Calculated properties

DFT-HSE06 gives a complex of Hf-site Sn and O-site S in monoclinic hafnium oxide (charge +1, spin 1/2, on the O site with 3 Hf at a mean 2.08 Å, about C1 symmetry, nucleus: Hf with 6 O at 2.06 to 2.18 Å and 1 S at 2.48 Å, 2.48 Å from the atom with the most spin) (remark: this charge is never the stable one; the isotropic part lacks core polarization) a principal ¹⁷⁷Hf hyperfine value (smallest in size) of -9.26 MHz, a principal ¹⁷⁷Hf hyperfine value (middle in size) of -10.1 MHz and a principal ¹⁷⁷Hf hyperfine value (largest in size) of -11.6 MHz.
DFT-HSE06 gives Ca on Ga's site next to Hf on Ga's site in β-Ga2O3 [C2/m] (charge +1, spin 1/2, on the Ga site with 6 O at a mean 2.00 Å and the Ga site with 6 O at a mean 2.00 Å, about C1 symmetry, nucleus: Hf with 6 O at 1.96 to 2.16 Å, part of the defect, 5.16 Å from the atom with the most spin) (remark: the isotropic part lacks core polarization) a principal ¹⁷⁷Hf hyperfine value (smallest in size) of -0.02 MHz, a principal ¹⁷⁷Hf hyperfine value (middle in size) of -0.07 MHz and a principal ¹⁷⁷Hf hyperfine value (largest in size) of -0.07 MHz.